Calculated properties

cubic TiPtSi in F-43m
functional: PBEsol+DMFT
largest lasting moment of a d shell in the paramagnet: 0.000 μB
largest instantaneous moment of a d shell: 1.574 μB

Sc4TiNbIn6 in I4/mmm
functional: PBEsol+DMFT
largest lasting moment of a d shell in the paramagnet: 0.232 μB
largest instantaneous moment of a d shell: 1.750 μB
mass enhancement of the quasiparticles: 1.045

tetragonal Zr2Co in I4/mcm
functional: PBEsol+DMFT
largest lasting moment of a d shell in the paramagnet: 0.156 μB
largest instantaneous moment of a d shell: 1.443 μB
mass enhancement of the quasiparticles: 1.131

L12 CrNi3, -1% axial strain in the [001] direction
functional: PBEsol+DMFT
largest lasting moment of a d shell in the paramagnet: 2.704 μB
largest instantaneous moment of a d shell: 3.201 μB

ZrPdGe2 in P4/nmm
functional: PBEsol+DMFT
largest lasting moment of a d shell in the paramagnet: 0.027 μB
largest instantaneous moment of a d shell: 0.758 μB
mass enhancement of the quasiparticles: 1.017

trigonal VTaP2 in P-3m1
functional: PBEsol+DMFT
largest lasting moment of a d shell in the paramagnet: 0.298 μB
largest instantaneous moment of a d shell: 1.894 μB
mass enhancement of the quasiparticles: 1.254

cubic Ti3InN in Pm-3m
functional: PBEsol+DMFT
largest lasting moment of a d shell in the paramagnet: 0.258 μB
largest instantaneous moment of a d shell: 1.622 μB
mass enhancement of the quasiparticles: 1.339

cubic NaLi3TiS4 in P-43m
functional: PBEsol+DMFT
largest lasting moment of a d shell in the paramagnet: 0.000 μB
largest instantaneous moment of a d shell: 1.500 μB

triclinic MnAs4 in P-1
functional: PBEsol+DMFT
largest lasting moment of a d shell in the paramagnet: 0.382 μB
largest instantaneous moment of a d shell: 1.840 μB
mass enhancement of the quasiparticles: 1.384

monoclinic MoTeS4 in P2/m, +2% (100) biaxial strain
functional: PBEsol+DMFT
largest lasting moment of a d shell in the paramagnet: 1.767 μB
largest instantaneous moment of a d shell: 2.364 μB

orthorhombic Li2Ag2TiSe4 in C222
functional: PBEsol+DMFT
largest lasting moment of a d shell in the paramagnet: 0.000 μB
largest instantaneous moment of a d shell: 1.517 μB

rhombohedral Zr2Ti3Al in R-3m
functional: PBEsol+DMFT
largest lasting moment of a d shell in the paramagnet: 0.322 μB
largest instantaneous moment of a d shell: 1.690 μB
mass enhancement of the quasiparticles: 1.181

monoclinic TiSnTe2Se2 in C2
functional: PBEsol+DMFT
largest lasting moment of a d shell in the paramagnet: 0.000 μB
largest instantaneous moment of a d shell: 1.513 μB

hexagonal SrRuZn in P-6m2
functional: PBEsol+DMFT
largest lasting moment of a d shell in the paramagnet: 0.348 μB
largest instantaneous moment of a d shell: 1.352 μB
mass enhancement of the quasiparticles: 1.434

orthorhombic WMoO4 in Imm2
functional: PBEsol+DMFT
largest lasting moment of a d shell in the paramagnet: 0.352 μB
largest instantaneous moment of a d shell: 1.683 μB
mass enhancement of the quasiparticles: 1.250

Ta3V2CN4 in P-6m2
functional: PBEsol+DMFT
largest lasting moment of a d shell in the paramagnet: 0.197 μB
largest instantaneous moment of a d shell: 1.730 μB
mass enhancement of the quasiparticles: 1.240